Computed values

Ba5Ca [Amm2], (010) surface, 6.4 Å film by DFT-PBEsol (remark: doubtful: the cells may differ in a second way, such as a distortion that only some of them made, so their differences needn't come from the stated change) → surface energy 0.40 J/m2
BaAgI₃ [C2/m, monoclinic], (001) face, 5.1 Å slab by DFT-HSE06 → surface energy 0.08 J/m2
Y₃Cu₂Al [P4/mmm, tetragonal], (110) face, 4.9 Å slab by r2SCAN+D3(BJ)-ATM → surface energy 1.29 J/m2
Ca2CdSb2 [Pnma], (110) surface, 7.7 Å film by AM05 (remark: doubtful: it includes the strain energy of another functional's geometry) → surface energy 0.80 J/m2
MnPt₃Cu [Cmcm, orthorhombic], (001) face, 7.7 Å slab by DFT-PBEsol (remark: not the ground state) → surface energy 2.28 J/m2
Ca₂AgN [Cmcm, orthorhombic], (001) face, 14.6 Å slab by HISS (remark: doubtful: it includes the strain energy of another functional's geometry) → surface energy 0.60 J/m2
AcZnAsO [P4/nmm, tetragonal], (100) face, 8.3 Å slab by MACE-MPA-0 (machine-learned potential) → surface energy 0.76 J/m2
Sc₅FeZn₄ [P4/mmm, tetragonal], (110) face, 6.8 Å slab by SevenNet-l3i5 (machine-learned potential) → surface energy 0.93 J/m2
Cd₂ZnSeTe₂ [Cmc2₁, orthorhombic], (100) face, 13.2 Å slab by DFT-PBEsol → surface energy 0.27 J/m2
L10 PtHg, (110) face, 16.8 Å slab by DFT-HSE06 (remark: doubtful: it includes the strain energy of another functional's geometry) → surface energy 0.97 J/m2
LaPt₂Zn₂ [I4/mmm, tetragonal], (100) face, 6.0 Å slab by HISS (remark: doubtful: it includes the strain energy of another functional's geometry) → surface energy 1.24 J/m2
YZnSn₂ [P4/nmm, tetragonal], (100) face, 4.3 Å slab by DFT-r2SCAN → surface energy 0.88 J/m2
ScAgSe₂ [P2₁2₁2₁, orthorhombic], (001) face, 19.6 Å slab by PET-OMat-S+D3(BJ) (machine-learned potential) → surface energy 0.71 J/m2
ScCuSnS3 [Cmc21], (110) surface, 10.8 Å film by WC (remark: doubtful: it includes the strain energy of another functional's geometry) → surface energy 0.49 J/m2
IrNi₅ [P6̄2m, hexagonal], (101̄0) face, 7.5 Å slab by DFT-r2SCAN (remark: doubtful: it includes the strain energy of another functional's geometry) → surface energy 2.23 J/m2
tungsten digermanide [Pnma, orthorhombic], (100) face, 12.7 Å slab by DFT-r2SCAN → surface energy 1.95 J/m2
Au₈Ag [I4/mmm, tetragonal], (110) face, 18.3 Å slab by EAM (force field) → surface energy 1.11 J/m2
magnesia [P6₃mc, hexagonal], (101̄0) face, 11.3 Å slab by MACE-MPA-0 (machine-learned potential) → surface energy 1.40 J/m2; vs lab value: MgO (Fm-3m): surface energy = 1.2 J/m² (298 K)
SrMg₄Ga₂ [Cmmm, orthorhombic], (100) face, 11.3 Å slab by optB88-vdW (remark: doubtful: it includes the strain energy of another functional's geometry) → surface energy 0.89 J/m2
LaPt₂Ge [Pnma, orthorhombic], (100) face, 7.6 Å slab by HISS (remark: doubtful: it includes the strain energy of another functional's geometry) → surface energy 1.48 J/m2
BaCuSi [P6̄m2, hexagonal], (112̄0) face, 12.3 Å slab by PET-OMAD-S (machine-learned potential) → surface energy 0.76 J/m2
calcium tungsten oxide [P2/c, monoclinic], (010) face, 11.5 Å slab by MACE-MPA-0 (machine-learned potential) → surface energy 0.50 J/m2
In₂GaP₂Sb [I4̄m2, tetragonal], (100) face, 10.5 Å slab by DFT-PBEsol → surface energy 0.55 J/m2
Al₂SiS [I4̄2d, tetragonal], (110) face, 3.9 Å slab by DFT-PBEsol → surface energy 0.63 J/m2
Cu₂ZnSiS₃Se [Cm, monoclinic], (010) face, 7.4 Å slab by r2SCAN+D3(BJ) (remark: doubtful: it includes the strain energy of another functional's geometry) → surface energy 0.78 J/m2
tetragonal sodium aluminum hydride, (101) face, 4.5 Å slab by DFT (LDA) (remark: doubtful: it includes the strain energy of another functional's geometry) → surface energy 0.28 J/m2
CdHgSSe [P3m1], (11-20) surface, 4.2 Å film by DFT (LDA) (remark: doubtful: it includes the strain energy of another functional's geometry) → surface energy 0.31 J/m2
Nb₈V₂Mo [C2/m, monoclinic], (110) face, 8.7 Å slab by DFT-HSE06 (remark: doubtful: it includes the strain energy of another functional's geometry) → surface energy 2.59 J/m2
Zr₂AuAg [I4/mmm, tetragonal], (100) face, 8.5 Å slab by PET-MAD-S 1.6 (machine-learned potential) → surface energy 1.56 J/m2
Cd3Hg2SeTe4 [R3m], (11-20) surface, 4.5 Å film by PET-OMAD-S (machine-learned potential) → surface energy 0.19 J/m2
Ca₄Ga₂Al [R3̄m, rhombohedral], (101̄1) face, 13.1 Å slab by DFT-PBEsol → surface energy 0.88 J/m2
Sc₂RuNi [P4/mmm, tetragonal], (110) face, 13.5 Å slab by DFT-HSE06 (remark: doubtful: it includes the strain energy of another functional's geometry) → surface energy 1.95 J/m2